Calculated properties

Sc3RhPt3 in R-3 by v2-sregTM => DOS within ~0.4 eV of EF 0.496 states/eV per atom
Ge6Si5C in Pm, neutral Si antisite on the Ge site (Si(Ge)) (site 5 of 6), 72-atom supercell by LDA => DOS within ~0.4 eV of EF 0.071 states/eV per atom